Calculated properties

When ScZnAlO4 (space group R3m) is calculated with DFT (PBEsol), the calculated min. direct gap is 3.190 eV.

We ran DFT (PBEsol) on Mn2AgAl (space group P4/mmm) (spins ferromagnetic) and found that its density of states N(E) averaged over approximately EF ± 0.4 eV is 0.798 states/eV per atom, its spin polarization P close to the Fermi level is -46.18 % and its largest atomic spin magnetic moment is 2.921 μB.